Compound & Space group & Case & Functional & Remark & Result \\
\hline
Cd4ZnS4Te & Imm2 & - & r²SCAN & - & V/N 25.9 Å³/atom \\
Hf2PtNi3Al2 & P3m1 & - & MACE-MPA-0 (machine-learned potential) & - & wavenumber of the lowest-lying optical phonon at the Brillouin zone centre (negative if imaginary) 81.53 1/cm \\
IrTi3 & Immm & - & PBEsol & without LO-TO splitting & highest phonon wavenumber at q = 0 (without LO–TO splitting) 301 1/cm \\
Al6Se5S & P3m1 & +1.5% biaxial strain in the (0001) plane & HSE06+BSE & - & n(589 nm) with excitonic effects 2.831 \\